Calculated properties

compound & case & functional & remark & result \\
\hline
N(CH$_{3}$)$_{3}$ adlayer on the Al-terminated NiAl (100) facet & A = 1.0 nm² & RPBE//rev-vdW-DF2 & not checked against measurements & mean adsorption energy per adsorbate (negative if bound) (1.0 per nm²) -0.35 eV; mean adsorption energy per adsorbate (negative if bound) (2.0 per nm²) -0.10 eV; mean adsorption energy per adsorbate (negative if bound) (3.0 per nm²) 0.07 eV \\
Zr-alloyed polar Pca2₁ HfO$_{2}$ with Zr on 50% of cation sites & σ = 0, Hf$_{16}$Zr$_{16}$O$_{64}$ SQS (one configuration), lowest path found for P reversal of 32 f.u., no constraint on the path & r²SCAN+rVV10 & - & volume per cation site (at the transition state) 33.21 Å³; calculated band gap (at the transition state) 4.55 eV \\
amorphous WO3 with 4.1 OH per nm² (a model of tungsten's native oxide) & reaction butanal → C4H7O* + H* (by C-H scission), 1.46 nm² cell & HSE06-D3(BJ)//r²SCAN+rVV10 & r2SCAN+rVV10 missed its lab check on barriers; a higher saddle may lie on the way; an unconfirmed saddle; its electronic state is in doubt; one patch of a glass that a learned potential made & activation barrier (from the adsorbed state) 2.38 eV; transition-state energy (relative to the separated reactants) 1.38 eV \\
interstitial H near the interface of amorphous HfO2 on amorphous SiO2 & 0.5 Å into the amorphous SiO2 from interface 2, bonded to 1 O at charge +1, bonded to 1 Si at charge -1 & DFT-r2SCAN & one site in one model; one charge is only metastable; the H stays a proton, with its electrons on the stack's own atoms; the same calculation in HSE06 missed its lab check & transition level above valence band of amorphous HfO2 (+1/0) 4.75 eV \\
MoO$_{2}$ on Mo(110) with 7.1 preadsorbed C atoms per nm² & A = 1.12 nm² & rev-vdW-DF2 & this method missed its lab check on clean surfaces; the surface itself rearranges; the layer rearranges into a higher form than its reference, and a lower one may exist; the layer has a lower arrangement that the search missed; the search may have missed a lower arrangement of the layer; may include a further rebuilding of the surface & adsorption energy (negative if bound) -7.39 eV \\
BCl3 adsorbed on bare β-Si3N4(0001) & coverage 0.67 per nm², intact & r²SCAN+rVV10 & the surface is metastable, as it has a lower form; at best metastable, as a reacted form is lower in r2SCAN+rVV10 & shortest bond from adsorbate Cl to surface Si 2.37 Å; shortest bond from adsorbate B to surface N 1.51 Å; largest change in B-Cl bond length on adsorption 0.150 Å \\
hexagonal BN & Er-on-B substitution & DD-RSH-CAM & 4f levels left out & transition level above valence band (+1/0) 1.28 eV; transition level below conduction band (+1/0) 5.45 eV; transition level above valence band (0/-1) 5.87 eV; transition level below conduction band (0/-1) 0.86 eV \\
Ru(0001) (clean surface) & S atom (bonded to 2 O, and to Ru of the surface) of intact adsorbed SO2, adsorbed at a surface density of 0.99 × 10¹⁴ per cm² & r²SCAN ΔSCF on r²SCAN+rVV10 geometries & - & core-level S 2p3/2 binding energy (from the Fermi level, calibrated to one measured line) 164.27 eV \\